- HfTa2Nb2C5 (R-3m), -3% biaxial strain in the (0001) plane: PET-MAD-S 1.6 (machine-learned potential) strain energy 28.50 meV per atom, average in-plane stress (tensile positive) -13.70 GPa
- cubic SnSrTi₂O₆ (Fm3̄m): PBEsol volume per atom 11.8 Å3/atom
- TlGaTe2 (I4/mcm): PBEsol (remark: without LO-TO splitting) highest phonon wavenumber at q = 0 (without LO–TO splitting) 220 cm-1
- tetragonal La₆ZnPbC₂ (P4/mmm): PBEsol E_f -0.24 eV per atom
- RbFeGe3O8 (C2): PBE+U net spin moment 0.00 μB/atom
- hexagonal CdIn₂SiO₆ (P6̄m2): MACE-MPA-0 (machine-learned potential) (remark: without LO-TO splitting) highest phonon wavenumber at q = 0 (without LO–TO splitting) 1007 cm-1
- AlGa3P4 (P-43m), -2.4% biaxial strain in the (001) plane: PBEsol (remark: without LO-TO splitting) highest phonon wavenumber at q = 0 (without LO–TO splitting) 450 cm-1
- Li2GaInI6 (Fm-3m): PET-OMat-S (machine-learned potential) volume per atom 42.1 Å3/atom
- trigonal Hf₂SnO₆ (P3̄m1), under 5 GPa pressure: PBEsol electron effective mass 0.61 mₑ
- rhombohedral Fe₅Co₃Pt₂ (R3̄m): PET-OMat-S (machine-learned potential) (remark: without LO-TO splitting) highest phonon wavenumber at q = 0 (without LO–TO splitting) 249 cm-1
- ScTaO4 (P-4m2), at 4 GPa: r2SCAN calculated E_g 3.00 eV
- cubic Li₂Lu (Fd3̄m): SevenNet-l3i5 (machine-learned potential) VRH shear modulus G 13.21 GPa, E_VRH 34.56 GPa, elastic stiffness c11 42.42 GPa, elastic stiffness c12 23.77 GPa, elastic stiffness c44 16.69 GPa